Simulation summary

Crystal; Case; Functional; Co-Si distance (new bond, first product) [angstrom]; Co–Si Mayer bond order in the first product (new bond); Hirshfeld partial charge on the Co atom of the first product [e]; Si–N internuclear separation for the new bond in the second-listed product [angstrom]; Si–N Mayer bond order in the second product (new bond); Hirshfeld partial charge q(Si) in the second product [e]
gas-phase silylation Co(Me-amd)2 + Si2H6 → Co(Me-amd)(SiH3) + SiH3N(C(CH3)(NCH3))(CH3); Me-amd: N,N'-dimethylacetamidinate; ωB97X-D3(BJ); 2.41; 0.93; 0.36; 1.76; 1.14; 0.32